{"formula": "Ag2 Ba3 P4", "sg": "C2/m", "xc": "DFT (PBEsol)", "mean distance d_avg of the 3 nearest atoms from the P site [angstrom]": 2.445}